First-principles data

We ran optB88-vdW//rev-vdW-DF2 on Ru(dmpd)2 adsorbed on Ru(0001) precovered with 3.8 NH per nm² (1.59 nm² cell, dmpd: 2,4-dimethylpentadienyl) (remark: the same calculation in rev-vdW-DF2 missed its lab check on clean surfaces) and found that its chemisorption or physisorption energy (negative if bound) is -0.74 eV.
When the V_O + 2H defect close to the a-HfO<sub>2</sub>/1L-WS<sub>2</sub> interface (1.1 Å deep in a-HfO<sub>2</sub>, measured from interface 1) is calculated with HISS (remark: one site in one model; shallow levels aren't counted; the passivant doesn't stay bonded at the defect; the defect moves or rebonds away from this site), the q<sub>stable</sub> at E<sub>F</sub> = E<sub>V</sub>(monolayer WS<sub>2</sub>) is 4 e and the thermodynamically stable charge state q at E<sub>F</sub> = E<sub>c</sub> of monolayer WS<sub>2</sub> is 2 e.
We ran PBE0-D3(BJ)//ωB97X-D3(BJ) on the gas-phase protolysis RuOF4 + CH3CH(CH3)OH → RuO(CH3CH(CH3)O)F3 + HF (remark: the same calculation in ωB97M-V missed its lab check on activation energies) and found that its enthalpy of the singlet transition state relative to the separated reactants at 298 K is -17.0 kJ mol⁻¹.
We ran PBEsol on r2SCAN+rVV10 geometries on a shorted capacitor of wurtzite Al0.67Sc0.33N (0001) between Al(111) electrodes (8 cation planes thick, ordered alloy with zigzag chains of the rarer cation, fcc Al strained to fit the film, abrupt single-domain model, polarized from bottom to top, with one N vacancy in the layer of cation plane 6 from the bottom, one per 55 Å², neutral cell) (remark: not checked against measurements; an electrode reconstructed) and found that its vacancy creation energy referred to N<sub>2</sub> at 0 K, with no correction is 4.36 eV.